DFT results

## ScAgAl2 (space group Pnma, orthorhombic)
r2SCAN results
Vzz(Sc): 0.98 ×10²¹ V/m²
quadrupole asymmetry parameter for scandium: 0.74
abs(CQ) for Sc: 5.24 MHz
maximum scandium nuclear quadrupole resonance (NQR) frequency: 1.06 MHz
Vzz(Ag): -1.43 ×10²¹ V/m²
quadrupole asymmetry parameter for silver: 0.70

## Ga2SbP (space group P-4m2, tetragonal)
r2SCAN+rVV10 results
Vzz(Ga): -0.87 ×10²¹ V/m²
quadrupole asymmetry parameter for gallium: 0.24
abs(CQ) for Ga: 3.61 MHz
maximum gallium nuclear quadrupole resonance (NQR) frequency: 1.82 MHz
Vzz(Sb): 4.67 ×10²¹ V/m²
quadrupole asymmetry parameter for antimony: 0.00